DFT results

Crystal  Space group  Theory  Energy of mixing from SnS2 and SnTe2 in the P42/nmc structure [meV/atom]
Sn₂Te₃S  Fmm2  HSE06+D3(BJ)  22.58